{"compound": "In4P3As", "space_group": "P3m1", "system": "(11-20) surface, 4.2 Å film", "method": "r²SCAN+D3(BJ)-ATM", "E_vac − E_CBM [eV]": 3.50}
{"compound": "monoclinic In2ZrSe3", "space_group": "P21/m, no. 11", "system": "freestanding sheet, 2 monolayers", "method": "r²SCAN+rVV10", "E_vac − E_CBM [eV]": 4.07}
{"compound": "tetragonal ordered Sr0.75Ca0.25S", "space_group": "P4/mmm, no. 123", "system": "(110) surface, 8.8 Å thick film", "method": "GGA-PBEsol", "E_vac − E_CBM [eV]": 2.20}
{"compound": "MoSTe", "system": "molybdenum-site tungsten (8-fold site) in a sheet, site fraction 1/12", "method": "r²SCAN+rVV10", "E_vac − E_CBM [eV]": 4.05}
{"compound": "orthorhombic RbBaBr3", "space_group": "Pmmn, no. 59", "system": "(100) surface, 4.9 Å thick film", "method": "r²SCAN", "E_vac − E_CBM [eV]": 1.87}
{"compound": "LaNiSb", "space_group": "P63/mmc", "system": "(11-20) surface, 6.5 Å film", "method": "GGA-PBEsol", "E_vac − E_CBM [eV]": 3.58}
{"compound": "orthorhombic Cs2Rh2NiS4", "space_group": "Fmmm, no. 69", "system": "(110) surface, 10.1 Å thick film", "method": "GGA-PBEsol", "E_vac − E_CBM [eV]": 3.63}
{"compound": "trigonal RaCoO6At", "space_group": "P312, no. 149", "system": "(11-20) surface, 10.4 Å thick film", "method": "r²SCAN", "E_vac − E_CBM [eV]": 5.18}
{"compound": "Ga3SeS2", "system": "freestanding sheet", "method": "GGA-PBEsol", "remark": "doubtful", "E_vac − E_CBM [eV]": 3.72}
{"compound": "rhombohedral sodium hexachlorozirconate", "space_group": "R-3, no. 148", "system": "freestanding sheet, 4 monolayers", "method": "HSEsol", "E_vac − E_CBM [eV]": 4.00}
{"compound": "trigonal Pb6Se5Te", "space_group": "P-3m1, no. 164", "system": "(10-10) surface, 3.8 Å thick film", "method": "GGA-PBEsol", "E_vac − E_CBM [eV]": 3.84}
{"compound": "orthorhombic AgTlS", "space_group": "Pnma, no. 62", "system": "(010) surface, 4.3 Å thick film", "method": "GGA-PBEsol", "E_vac − E_CBM [eV]": 2.61}
{"compound": "cubic CaYAuSn", "space_group": "F-43m, no. 216", "system": "(110) surface, 5.2 Å thick film", "method": "optB88-vdW", "E_vac − E_CBM [eV]": 3.26}
{"compound": "CoC4N2H4Cl2", "system": "Si substituting for C in a sheet, 1 in 8", "method": "HISS", "remark": "doubtful: the run may have ended in a false, metastable or unconverged electronic or spin state", "E_vac − E_CBM [eV]": 3.96}
{"compound": "orthorhombic Sn3ZnO4", "space_group": "Amm2, no. 38", "system": "freestanding sheet, 3 monolayers", "method": "optB86b-vdW+U", "remark": "doubtful", "E_vac − E_CBM [eV]": 3.05}
{"compound": "RbCrCl3", "space_group": "C2/c", "system": "(100) surface, 12.0 Å film", "method": "GGA-PBEsol", "remark": "not the ground state", "E_vac − E_CBM [eV]": 2.97}
{"compound": "orthorhombic ordered Si0.5Ge0.25Sn0.25", "space_group": "Ama2, no. 40", "system": "(100) surface, H-capped slab of thickness 12.1 Å", "method": "LDA", "E_vac − E_CBM [eV]": 3.64}
{"compound": "monoclinic Cd2ZnTe3", "space_group": "Cc, no. 9", "system": "(010) surface, 20.2 Å thick film", "method": "GGA-PBEsol", "E_vac − E_CBM [eV]": 4.05}
{"compound": "tetragonal AgBiF4", "space_group": "I41md, no. 109", "system": "(100) surface, 11.5 Å thick film", "method": "GGA-PBEsol", "E_vac − E_CBM [eV]": 3.74}
{"compound": "LaBiO4", "space_group": "C2/c", "system": "(001) surface, 4.1 Å film", "method": "HSE", "E_vac − E_CBM [eV]": 4.19}
{"compound": "trigonal RbMgSbBr6", "space_group": "P312, no. 149", "system": "(11-20) surface, 14.1 Å thick film", "method": "PBEsol+D3", "E_vac − E_CBM [eV]": 3.85}
{"compound": "orthorhombic ordered AlP0.6Sb0.4", "space_group": "Imm2, no. 44", "system": "(100) surface, 6.1 Å thick film", "method": "HISS", "E_vac − E_CBM [eV]": 4.94}
{"compound": "orthorhombic Zn3STe2", "space_group": "Imm2, no. 44", "system": "(100) surface, 12.4 Å thick film", "method": "HSE", "E_vac − E_CBM [eV]": 3.25}
{"compound": "rhombohedral gallium telluride", "space_group": "R-3m, no. 166", "system": "freestanding sheet, 2 monolayers", "method": "rVV10", "E_vac − E_CBM [eV]": 4.38}